Calculated properties

Crystal; Symmetry; Case; Method; Remark; Result
reaction Al(N(CH3)2)I2* → Al(N(CH3)2)I* + I* on Al/Cu-terminated η2-CuAl(001) (axes b < c < a); -; -; optB88-vdW//rev-vdW-DF2; this method puts whole depositions too far uphill; reaction energy E_rxn, non-interacting separate adsorbates -0.19 eV
Pt2Al3; P-3m1; interstitial N, having pushed one Pt off its site; r²SCAN; -; "defect relaxation volume (180-site supercell) 2.2 Å^3; shortest defect–Al distance 1.86 Å; Bader charge on the N point-defect atom -2.47 e"
a-GaZnO (Ga:Zn = 2:1); -; "O atom (bonded to 2 Ga and 1 Zn; 3.63 Å from the defect) at an O vacancy holding one H (charge -1; as H on metal; the missing O was bonded to 3 Ga; nearest metals Ga at 1.7 Å, Ga at 1.8 Å, Ga at 2.2 Å, Zn at 2.9 Å and Ga at 3.1 Å)"; HSE06 on r²SCAN geometries; "such values missed their lab check; a learned potential made the glass; metals trap two of the electrons"; ¹⁷O NMR quadrupolar coupling parameter C_Q 5.30 MHz
aqueous cleavage of the Si-Si bond of Si(OH)3-SiH2PH2 (a cluster model of phosphorus-doped silicon) by F⁻; -; with 3 extra explicit water molecules and 1 M etchant, via an associative route; ωB97M-V/SMD//B3LYP-D4; this method missed its lab check; "electronic energy of the reactant complex relative to the isolated reactants -61.2 kJ/mol; ΔE_elec of TS1 (Si-F formation) vs. separated reactants -43.3 kJ/mol; adduct-intermediate electronic energy measured from the reactants at infinite separation -51.9 kJ/mol; ΔE(TS2) relative to separated reactants, Si-Si bond cleavage with H transfer -20.1 kJ/mol; electronic energy change from the isolated reactants to the product complex -148.0 kJ/mol"
Sr-doped polar orthorhombic (Pca2_1) Hf0.5Zr0.5O2 with Sr on 3.12% of cation sites, compensating vacancies on 1.56% and uncompensated vacancies on 1.56% of the O sites; -; unstressed, disorder represented by a single Zr16Hf15SrO62 quasirandom cell; r²SCAN+rVV10; -; "mean Born effective charge on Sr atoms 2.63 e; mean Born effective charge on Hf atoms 5.27 e; mean Born effective charge on Zr atoms 5.16 e; mean Born effective charge on O atoms -2.65 e"
α-alumina; -; Cu–La complex (Cu_i–La_Al), charge 0, spin 1/2, about C1 symmetry, nucleus: O with 3 Al at 1.77 to 1.87 Å and 1 La at 2.18 Å, 2.38 Å from the atom with the most spin; HSE; this charge is never the stable one; PAW-sphere p spin population of the atom 0.046 electrons
BP (F-43m) with a substitutional sulfur concentration of 1.3×10²¹ cm⁻³ (3.12% of the phosphorus sublattice); -; neutral dopants in a periodic supercell, undoped r2SCAN lattice parameters, without SOC; LAK on r²SCAN geometries; not checked against measurements; "VBM shift upon doping, with host-core alignment -0.082 eV; Bloch spectral weight of the VB edge 99 %; sulfur character of the valence band edge 1.1 %; energy shift of the bottom of the conduction band on doping, with the cores of the host atoms lined up -0.096 eV; spectral weight PKm(k) of the conduction band edge state 97 %; S-projected weight of the conduction-band edge 4.7 %"
TiO2(001) (anatase, hydroxylated, terminal OH at 4.7 nm⁻²); -; "C atom (in C4H11O3Ti; bonded to 2 H, O and C; one of 2 alike) of the adsorbed product of the step O-Ti(OEt)3* + H2O → O-Ti(OH)(OEt)2* + EtOH (earlier: Ti(OEt)4 monomer binds at O-H and loses OEt as EtOH), adsorption density 0.78 nm⁻²"; HSE06 ΔSCF on r²SCAN+rVV10 geometries; "not checked against measurements; the real surface's full reconstruction is left out; the product may have lower forms"; core-level C 1s binding-energy shift (relative to C bonded to 2 H, O and C in gaseous Ti(OEt)4) -0.29 eV
Mg at the coincidence-site interface formed by Ru(0001) and low (α) quartz SiO2(0001) with O termination; -; one solute per 0.82 nm² of interface, lattice-matched at 13:4 surface cells with a 13.9° twist, mismatch strain of -0.9% and -0.9% taken up by SiO2; RPBE; "the same calculation in r2SCAN missed its lab check; an idealized interface, with no sites tried inside the SiO2; a lower, rearranged form isn't counted; the fracture surfaces are metastable; the bare oxygen-rich face may have a lower form"; Rice-Wang change in cleavage work per impurity atom (negative when embrittling), impurity left on the Ru side of the cleaved interface 1.59 eV
hexagonal La2O3; P-3m1; Co on La's site, charge -1, spin 3/2, about C3v symmetry, nucleus: La with 7 O at 2.37 to 2.84 Å, 3.92 Å from the atom with the most spin, mean of 6 alike; DD-PBE0 on HSE06 geometries; -; N↑ − N↓ in the atom's Voronoi cell 0.003 electrons
gas-phase protolysis Cu(acac)2 + HN(CH3)2 → Cu(N(CH3)2)(acac) + Hacac; -; Hacac: acetylacetone (enol), acac: acetylacetonate; ωB97X-D3(BJ); -; "S(products) − S(reactants) at 298 K and 1 bar 30.0 J/(mol K); zero-point energy correction to the reaction enthalpy -4.6 kJ/mol"
an O vacancy near the interface of amorphous Al2O3 on SnO(001); -; 2.7 Å into the amorphous Al2O3 from interface 1, total charge 0, reaction: the O vacancy + H2 → 2 H on its cations; r²SCAN+rVV10; "one path at one site in one model; the products have a lower arrangement; not checked against measurements"; EFS relative to neutral site + H2(g) -1.11 eV
a-InZnO (In:Zn = 2:1); -; "In atom (bonded to 5 O; to 6 O without the defect; 2.57 Å from the defect) at an O vacancy with one H 2.5 Å away (charge -1; as H on metal; the missing O was bonded to 4 In; the metals nearest to the vacant site are In at 1.6 Å, In at 1.9 Å, In at 2.4 Å, In at 2.6 Å and Zn at 3.6 Å)"; HSE06 on r²SCAN geometries; "such values missed their lab check, which had only other elements; a learned potential made the glass; it may ionize in a larger cell; metals trap two of the electrons, and in HSE06 such forms are almost never as stable as charge +1"; ¹¹⁵In NQCC (C_Q) 301 MHz
ordered Mg0.5Zn0.5Se; P-4m2, tetragonal; Ru atom occupying a Zn lattice site, atomically ordered alloy; HSE; -; "nearest-neighbour Ru–Se distance, charge state -1 2.55 Å; off-center displacement of Ru (charge state -1) 0.00 Å"
the reaction Ir(MeCp)(chd)(g) + 6 NH3(g) → Ir(s) + C6H6(g) + 6 HCN(g) + 21/2 H2(g); -; chd: 1,3-cyclohexadiene; CCSD(T) with measured sublimation enthalpies; -; ΔHr at 298 K 9.83 eV
free-standing (110)-cut slab of CaF₂-type CeO2 (Fm-3m) containing 8 cation planes; -; 1 × 3 O removed and 1 × 2 N added per 42 Å² of each surface; r²SCAN+rVV10; not checked against measurements; "cation interlayer relaxation Δd_1,2 vs. bulk (counted from the surface inward, top and bottom averaged) -7.1 %; cation interlayer relaxation Δd_2,3 vs. bulk (counted from the surface inward, top and bottom averaged) -0.6 %; cation interlayer relaxation Δd_3,4 vs. bulk (counted from the surface inward, top and bottom averaged) 0.5 %; cation interlayer relaxation Δd_4,5 vs. bulk (counted from the surface inward, top and bottom averaged) -0.4 %"